DFT results

Crystal; Case; Method; Remark; Solution energy (taking up rock-salt BaO and giving off monoclinic HfO2) [eV per Ba]; Size of the change in the vacuum-level discontinuity caused by doping [eV]
a free-standing (101) film of 6 cation layers cut from tetragonal (P42/nmc) HfO2; indexed on a 3.6 × 3.6 × 5.2 Å cell, bare, doped with 1 Ba for Hf and 1 O vacancy per 45 Å² cell, dopants in the middle layers; LDA on r2SCAN+rVV10 geometries; "not checked against measurements; includes the doped film's leaving its phase"; 0.161; 0.11